Calculated properties

DFT-r2SCAN predicts that a Zn atom (bonded to 4 O at 1.91 to 2.02 Å) in amorphous InGaZnO4 with a low mass density of 5.53 g cm⁻³ (quenched sample no. 8, free of defects) (remark: such values missed their lab check; a learned potential made the glass) has an electric quadrupole interaction constant C_Q(⁶⁷Zn) of 21.2 MHz and an EFG asymmetry parameter η of 0.45.